Simulation summary

Formula; Symmetry; Method; Result; expt.
ordered Ta0.25Nb0.75CrB2; Cm; r2SCAN; "theoretical density 7.929 g/cc; mean nearest-neighbour distance 2.039 Å; a-axis lattice constant 8.894 Å; b 6.065 Å; c 6.272 Å; β (conventional cell) 111.0 degrees"; -
Al3GaTeSeS2; Cm; r²SCAN+D3(BJ); "theoretical density 3.553 g/cc; mean nearest-neighbour distance 2.407 Å; a-axis lattice constant 16.45 Å; b 3.741 Å; c 6.454 Å; β (conventional cell) 97.34 degrees"; -
rhombohedral perovskite lanthanum manganite; -; r2SCAN; "theoretical density 6.711 g/cc; mean nearest-neighbour distance 2.076 Å; a-axis lattice constant 5.567 Å; c 13.38 Å; average distance d_avg from Mn to the 6 nearest atoms 1.987 Å"; density = 6.785 g/cm³ (trigonal R-3c, polycrystal, XRD Rietveld), a = 5.531, c = 13.488 Å (rhombohedral perovskite)
Ga8 Mn1 Zn4; Immm; r2SCAN; "theoretical density 6.934 g/cc; mean nearest-neighbour distance 2.671 Å; a-axis lattice constant 7.253 Å; b 7.499 Å; c 7.698 Å; average distance d_avg from Ga to the 11 nearest atoms 2.804 Å"; -
Zr8Ga2BC; P422; r2SCAN; "theoretical density 6.827 g/cc; mean nearest-neighbour distance 2.604 Å; a-axis lattice constant 6.331 Å; c 5.414 Å; average distance d_avg from B to the 10 nearest atoms 2.618 Å; average distance d_avg from C to the 10 nearest atoms 2.607 Å"; -
CdHfO3; Pnma; r2SCAN; "theoretical density 9.084 g/cc; mean nearest-neighbour distance 2.117 Å; a-axis lattice constant 5.661 Å; b 7.961 Å; c 5.499 Å; average distance d_avg from Hf to the 6 nearest atoms 2.079 Å"; -
Pb2 Se1 Sr1 Te2; Immm; PBEsol; "theoretical density 7.099 g/cc; mean nearest-neighbour distance 3.144 Å; a-axis lattice constant 4.518 Å; b 6.378 Å; c 13.58 Å; average distance d_avg from Te to the 6 nearest atoms 3.233 Å"; -
Co1 Mo2 Nb2 Ti1; I4/mmm; r2SCAN; "theoretical density 8.627 g/cc; mean nearest-neighbour distance 2.706 Å; a-axis lattice constant 4.471 Å; c 18.66 Å; average distance d_avg from Ti to the 8 nearest atoms 2.701 Å; average distance d_avg from Nb to the 8 nearest atoms 2.735 Å"; -
Ag4 Ba3 In2; C2/m; r2SCAN; "theoretical density 6.451 g/cc; mean nearest-neighbour distance 3.056 Å; a-axis lattice constant 12.33 Å; b 4.986 Å; c 9.649 Å; β (conventional cell) 111.4 degrees"; -
Al1 Ga2 Li3 S6; Cm; PBEsol; "theoretical density 2.982 g/cc; mean nearest-neighbour distance 2.406 Å; a-axis lattice constant 6.136 Å; b 10.62 Å; c 6.804 Å; β (conventional cell) 107.6 degrees"; -
Cu2 Mg2 Sc1; P-1; PBEsol; "theoretical density 4.055 g/cc; mean nearest-neighbour distance 2.578 Å"; -
ordered AgSn0.5Si1.5As3; P1; PBEsol; "theoretical density 5.171 g/cc; mean nearest-neighbour distance 2.401 Å; a-axis lattice constant 6.972 Å; b 6.983 Å; c 6.999 Å; average distance d_avg from Sn to the 4 nearest atoms 2.627 Å"; -
C2 Sn1 Ti6 Tl1; Fm-3m; r2SCAN; "theoretical density 6.941 g/cc; mean nearest-neighbour distance 2.292 Å; a-axis lattice constant 8.467 Å; average distance d_avg from Sn to the 12 nearest atoms 2.993 Å; average distance d_avg from Tl to the 12 nearest atoms 2.993 Å"; -
Hf1 Mg1 Ni1; P-62m; r2SCAN; "theoretical density 8.620 g/cc; mean nearest-neighbour distance 2.622 Å; a-axis lattice constant 7.068 Å; c 3.493 Å; average distance d_avg from Hf to the 11 nearest atoms 2.928 Å"; -
Na1 Nb1 O7 Sc1 V1; P1; HSE06; "theoretical density 3.502 g/cc; mean nearest-neighbour distance 1.827 Å; a-axis lattice constant 5.142 Å; b 5.631 Å; c 5.638 Å; average distance d_avg from V to the 4 nearest atoms 1.707 Å"; -
Ca2 Pb3 Sn1 Sr2 Te8; C2/m; HSE06; "theoretical density 6.014 g/cc; mean nearest-neighbour distance 3.239 Å; a-axis lattice constant 15.97 Å; b 9.214 Å; c 9.256 Å; β (conventional cell) 125.1 degrees"; -